First-principles data

The (010) surface of BaZrO3 (space group Imma) (ending in BaO over ZrO2, from the bulk band edges) was studied in r²SCAN, where its ionization energy equals 4.0 eV.